Computed values

Q: What does DFT-PBEsol give for Re3Ru (P21/m)?
A: The density of states within about 0.2 eV of the Fermi level is 0.887 states/eV per atom.

Task: estimate the v2-sregTM result for Al4NP2Sb (Pmm2) (lattice parameters set to Ga4NP2Sb values).
Answer: density of states within about 0.2 eV of the Fermi level 0.105 states/eV per atom

Task: estimate the DFT (r2SCAN) result for RuTiZrHfN4 (P2/m) (ε_biax = +4.5% in the (001) plane).
Answer: density of states within about 0.2 eV of the Fermi level 0.757 states/eV per atom, energy relative to the unstrained cell 51.89 meV/atom and mean in-plane stress, positive in tension 16.80 GPa

Task: estimate the WC result for W6TaNb2 (C2/m).
Answer: density of states within about 0.2 eV of the Fermi level 0.423 states/eV per atom

Task: estimate the DFT (r2SCAN) result for NbTi2PbO6 (Fm-3m) (external pressure of 8 GPa) (remark: doubtful: a missing or small moment may come from starting with too little spin, or none).
Answer: density of states within about 0.2 eV of the Fermi level 0.625 states/eV per atom and largest spin moment on one atom 0.000 μB

Q: What does vdW-DF-C09 give for Sn6CuLa2 (Amm2) (ε_biax = +1% in the (001) plane)?
A: The density of states within about 0.2 eV of the Fermi level is 0.287 states/eV per atom.

Task: estimate the DFT (r2SCAN) result for purple plague (AuAl2) (Fm-3m) ((111) plane strained biaxially by +2%, remaining dimensions unchanged).
Answer: density of states within about 0.2 eV of the Fermi level 0.301 states/eV per atom, mean Fermi velocity 11.03 10⁵ m/s, energy relative to the unstrained cell 11.46 meV/atom and mean in-plane stress, positive in tension 4.925 GPa

Task: estimate the DFT-PBEsol result for Zr2OF5 (I4/mmm).
Answer: density of states within about 0.2 eV of the Fermi level 0.441 states/eV per atom